Calculated properties

According to HSE06-D3(BJ)//r2SCAN+rVV10, the reaction Zr* + F* + C2H6(g) → Zr(C2H5)* + HF(g) at a top Zr atom (originally bonded to 6 F; already out on the surface, 6.4 Å from its lattice site) on fluorinated monoclinic ZrO2(-111) surface at a F coverage of 18.0 nm⁻² (restructured surface, 1.33 nm² supercell) (remark: not checked against measurements; includes a rearrangement of the surface; the surface has many rebuilt forms, and lower ones may exist; the surface is metastable, as it has a lower form) has a reaction energy of the ligand's uptake of 2.42 eV. At the DD-PBE0 on HSE06 geometries level, Mg on Si's site next to interstitial Cu in α-quartz SiO2 [P3221] (charge +2, spin 3/2, about C1 symmetry, nucleus: Cu with 3 O at 1.85 to 1.94 Å, part of the defect, 3.95 Å from the atom with the most spin) (remark: transition-metal guests' couplings missed their lab check; much of the isotropic part may be the PAW potential's error; the orbital term is left out, and may be large) shows an isotropic ⁶³Cu hyperfine coupling a of -60.8 MHz. At the rev-vdW-DF2 level, the band of the antisymmetric C-H stretch of CH3 bonded to Si (6 modes per cell) at the reacting site before the step Cl* + SiMe3* → SiMe3Cl (earlier: SiMe3Cl dissociates at its bond to Cl) on clean Ir(111) surface (cell covering 1.0 square nanometres) (remark: such values missed their lab check in r2SCAN+rVV10) shows a harmonic wavenumber (intensity-weighted mean) of 2980 cm-1. According to harmonic transition-state theory on optB88-vdW//rev-vdW-DF2, the CHCCCHCHO + O → CHCCCHCO + OH reaction with all species adsorbed on Rh(100) (remark: the same calculation in rev-vdW-DF2 missed its lab check on barriers) has a log10 of the forward rate constant in s⁻¹ (200 °C, per site at unit coverages) of 0.1, a log10 of the forward rate constant in s⁻¹ (300 °C, per site at unit coverages) of 2.3, a log10 of the forward rate constant in s⁻¹ (400 °C, per site at unit coverages) of 3.8 and a log10 of the backward rate constant in s⁻¹ (300 °C, per site at unit coverages) of -1.1. According to a mean-field microkinetic model on r2SCAN+rVV10//rev-vdW-DF2 (worse than guessing on published processes), thermal ALD of TiSi2 on Si/Ti-terminated C54-TiSi2(131) (axes a < b < c) from Ti(CH3)Cl3, then Si2Cl6, then H2 (doses: 10 Pa for 2 s then 100 Pa for 10 s then 100 Pa for 10 s, with 5 s purges) (remark: this model missed its lab check; depends on steps whose barriers are unknown; growth from the precursor alone may be false; the model has no sink for the precursor's carbon, so any that stays limits growth; saturation is unsure, as dense layers rebuild the surface; no growth of TiSi2, with solid C favoured; that may be false, as this functional puts deposition too far uphill) has a net Si growth per cycle (100 °C) of 0.00 atoms/nm² and a net Ti growth per cycle (100 °C) of 0.00 atoms/nm². At the r2SCAN on HSE06 geometries level, Si on Al's site next to Si on Al's site in theta-Al2O3 [C2/m] (charge +1, spin 1/2, on the Al site with 4 O at a mean 1.77 Å and the Al site with 4 O at a mean 1.77 Å, about Cs symmetry, nucleus: O with 2 Si at 1.73 Å and 1 Al at 1.88 Å, 1.73 Å from the atom with the most spin) (remark: this charge is never the stable one) shows a quadrupole coupling eQVzz/h of ¹⁷O of 4.81 MHz and a net spin on the atom (in its Voronoi cell) of 0.127 electrons. At the HSE06 ΔSCF on r2SCAN geometries level, an In atom (neighbours O at 2.11, 2.16, 2.17, 2.23, 2.39 and 2.41 Å; nearest metal Ga at 3.06 Å; 3.08 Å from the defect) at interstitial H (charge +1; as a hydroxyl; nearest metals Ga at 2.5 Å, In at 2.6 Å, In at 2.8 Å, In at 3.1 Å and In at 3.3 Å) in amorphous 3:2:1 indium-gallium-zinc oxide (remark: not checked against measurements; a learned potential made the glass; without the cell's charged background, about 0.2 eV higher per unit of positive charge) shows a core-level In 3d binding-energy shift (relative to its element's mean in the defect-free film) of 0.66 eV. According to harmonic transition-state theory on optB88-vdW//rev-vdW-DF2, the reaction Al(C2H5)2(Cp)* → Al(C2H5)2* + (Cp)* on Al-terminated θ-CuAl2(001) (remark: the same calculation in rev-vdW-DF2 missed its lab check on barriers; an adsorbate's ring lies on the surface, and has nearly left its metal) has a log10 of the forward rate constant in s⁻¹ (200 °C) of 11.4, a log10 of the forward rate constant in s⁻¹ (300 °C) of 11.8 and a log10 of the forward rate constant in s⁻¹ (400 °C) of 12.0. According to r2SCAN+rVV10, a shorted parallel-plate capacitor made of (0001)-oriented WZ Zn0.67Mg0.33O and (111)-oriented, carbon-terminated TaC electrodes (t = 8 cation layers, cation-ordered alloy (minority species in zigzag chains), TaC (B1) strained to lattice-match the film, abrupt monodomain model, P directed away from this interface) (remark: not checked against measurements) has a distance from the film's outermost cations to the electrode's first plane of 2.03 Å, a buckling of the electrode's first plane of 0.00 Å, a Bader charge of the nearer half of the electrode of 2.11 e/nm², a mean Bader charge of the film's outermost O of -1.25 e and a greatest height of the film's O beyond its outermost cations of 0.52 Å. According to ωB97M-V//ωB97X-D3(BJ), the gas-phase protolysis SiHI2N(CH3)2 + HI → SiI3N(CH3)2 + H2 has a Eckart tunneling factor at the highest transition state (100 °C) of 1.4, a Eckart tunneling factor at the highest transition state (200 °C) of 1.2, a Eckart tunneling factor at the highest transition state (300 °C) of 1.1 and a Eckart tunneling factor at the highest transition state (400 °C) of 1.1. According to a mean-field microkinetic model on RPBE//rev-vdW-DF2 (worse than guessing on published processes), thermal atomic layer deposition of Ti5Si3 on the Si/Ti-terminated Ti5Si3(0001) surface using sequential Ti(CH3CH(CH3)O)4, SiH4 and H2 pulses (doses: 10 Pa for 2 s then 100 Pa for 10 s then 100 Pa for 10 s, with 5 s purges) (remark: this model missed its lab check; the model has no sink for the precursor's carbon, so any that stays limits growth; no growth of Ti5Si3; that may be false, as this functional puts deposition too far uphill; not yet steady) has a net Si growth per cycle (200 °C) of 0.075 atoms/nm² and a net Ti growth per cycle (200 °C) of 0.00 atoms/nm². According to harmonic transition-state theory on RPBE//rev-vdW-DF2, the elementary step Pt(CH2CHCH2)2* + * → Pt(CH2CHCH2)* + CH2CHCH2* on Pt(111) has a log10 of the forward rate constant in s⁻¹ (200 °C) of 8.2, a log10 of the forward rate constant in s⁻¹ (300 °C) of 9.2, a log10 of the forward rate constant in s⁻¹ (400 °C) of 9.9, a log10 of the backward rate constant in s⁻¹ (300 °C, per site at unit coverages) of 6.4 and a log10 of the reaction probability per collision from the gas (300 °C) of -0.1. At the rev-vdW-DF2 level, the band of the antisymmetric deformation of CH3 bonded to N (4 modes per cell) at the reacting site after the step SiMe3(NMe2) → SiMe3* + NMe2* on bare Au(111) (1.2 nm² cell) (remark: not checked against measurements; the real surface's full reconstruction is left out; the product may have lower forms) shows an infrared intensity (per cell, field normal to the surface) of 2.4 km/mol. According to r2SCAN-D4/SMD//B3LYP-D4, the aqueous cleavage of the Ge-O bond of Ge(OH)3-OH by acid hydrolysis with H3O⁺ (3 further explicit waters, etchant at 1 mol/L, associative path) (remark: this method missed its lab check; probably too high, as the hydronium must stay beside the bond) has a Gibbs energy barrier at 25 °C (largest rise from the reactants or any minimum reached first) of 37.0 kJ/mol and a log10 of the Eyring rate per bond in s⁻¹ (25 °C, 1 mol/L of etchant) of 6.3. At the r²SCAN level, an O atom (bonded to 1 In, 2 Ga and 1 Zn; 2.69 Å from the defect) at an O vacancy holding one H (charge +1; as H on metal; the missing O was bonded to 1 Ga and 3 Zn; nearest metals Zn at 1.9 Å, Zn at 1.9 Å, Ga at 2.4 Å, Zn at 3.0 Å and Ga at 3.4 Å) in amorphous 1:3:2 indium-gallium-zinc oxide (remark: such values missed their lab check; a learned potential made the glass; the sign means little, as η is near 1) shows a quadrupole coupling C_Q of ¹⁷O of 2.96 MHz and a field-gradient asymmetry η of 0.95. According to harmonic transition-state theory on RPBE//rev-vdW-DF2, the reaction Mo(cyclo[CCHCHCHCH])(Cp)* → Mo(Cp)* + cyclo[CCHCHCHCH]* on Mo(111) (remark: an adsorbate's ring lies on the surface, and has nearly left its metal; the barrier may be far too high, as the path may not begin at the reactant's lowest pose) has a log10 of the forward rate constant in s⁻¹ (200 °C) of 2.2, a log10 of the forward rate constant in s⁻¹ (300 °C) of 4.1 and a log10 of the forward rate constant in s⁻¹ (400 °C) of 5.3.